C14H17BF2N4 (space group P-1) by r2SCAN+rVV10 shifted to the HSE06 gap => η_max of an ideal 0.5 μm thick solar cell (direct transitions only) 21.9 %
CaAgCuF6 (space group P-31c) by r2SCAN shifted to the HSE06 gap => η_max of an ideal 0.5 μm thick solar cell (direct transitions only) 28.5 %
C6H5N3O2 (space group P212121) by r2SCAN+rVV10 shifted to the HSE06 gap => η_max of an ideal 0.5 μm thick solar cell (direct transitions only) 3.6 %
K2RhS2 (space group Immm) by r2SCAN shifted to the HSE06 gap => η_max of an ideal 0.5 μm thick solar cell (direct transitions only) 30.4 %